Computed values

formula; space group; method; remark; B/G; P-wave velocity VP [km/s]; S-wave velocity VS [km/s]; mean sound velocity vm [km/s]; Debye characteristic temperature [K]; minimum lattice thermal conductivity [W/(m·K)]
Ba₂Bi₂O₇; Imma, no. 74; r2SCAN meta-GGA; -; 1.97; 5.03; 2.77; 3.09; 362; 0.91
MgCo3FeO8; C2/m; r²SCAN+U; -; 1.68; 6.72; 3.87; 4.30; 584; 1.7
As₂BaIn₂; P2/m, no. 10; r²SCAN+rVV10; -; 1.57; 3.85; 2.26; 2.50; 241; 0.49
Na₂S₄O₆·2H₂O; C2, no. 5; r2SCAN meta-GGA; -; 1.97; 3.91; 2.15; 2.40; 301; 0.81
AlPd₂SbTi₂; I4̄2d, no. 122; r2SCAN meta-GGA; -; 2.37; 5.51; 2.86; 3.20; 359; 0.89
AsGe₃La₂Pd₄; P4mm, no. 99; r2SCAN meta-GGA; metallic, and in good metals electrons carry most of the heat; 2.55; 4.51; 2.29; 2.56; 283; 0.70
C13H14O3S2; P21; r²SCAN+rVV10; -; 2.54; 3.26; 1.66; 1.86; 257; 0.79
La₂Pt₃RhZn₄; P4̄m2, no. 115; r2SCAN meta-GGA; metallic, and in good metals electrons carry most of the heat; 5.83; 3.68; 1.37; 1.56; 174; 0.50
DyFe₄Si₂; Pnnm, no. 58; r2SCAN meta-GGA; metallic, and in good metals electrons carry most of the heat; 1.80; 5.67; 3.21; 3.57; 439; 1.1
As₃S₂Sc₆Te; C2/m, no. 12; r2SCAN meta-GGA; metallic, and in good metals electrons carry most of the heat; 1.48; 5.98; 3.57; 3.95; 430; 0.98
AgPt₃Si₄Y₂; P4̄m2, no. 115; r2SCAN meta-GGA; metallic, and in good metals electrons carry most of the heat; 2.68; 4.96; 2.47; 2.78; 319; 0.82
AuBaZn₃; I4mm, no. 107; r2SCAN meta-GGA; metallic, and in good metals electrons carry most of the heat; 4.80; 3.01; 1.21; 1.37; 146; 0.38
Bi₂MnSe₄; C2/m, no. 12; r²SCAN+rVV10; -; 2.35; 3.30; 1.72; 1.93; 192; 0.42
C₂₈H₁₈Cl₆; P1̄, no. 2; r²SCAN+rVV10; -; 2.80; 3.33; 1.64; 1.84; 243; 0.72
TbRh3C; Pm-3m; r2SCAN meta-GGA; metallic, and in good metals electrons carry most of the heat; 2.63; 5.39; 2.71; 3.04; 372; 1.0
FeNb₆Ni; Pm3̄, no. 200; r2SCAN meta-GGA; metallic, and in good metals electrons carry most of the heat; 2.29; 5.82; 3.06; 3.42; 400; 1.0